DFT results

Q: What does rev-vdW-DF2 give for H* on clean Cu(110) (θ = 0.93 nm⁻²)?
A: The closest bonding distance of adsorbate H to surface Cu is 1.65 Å.

Q: What does PBEsol on r²SCAN geometries give for molybdenum diffusion via vacancies in Ta₂C (space group P-3m1, no. 164) (Ta sublattice, paired with V_Ta, rich limits at the elemental references or the onset of spontaneous vacancy formation, other compounds not considered) (remark: the same calculation in r2SCAN missed its lab check; diffusion in real samples may be far faster)?
A: The Q with thermal equilibrium vacancies (Ta-rich limit) is 8.95 eV and the Q with thermal equilibrium vacancies (C-rich limit) is 7.95 eV.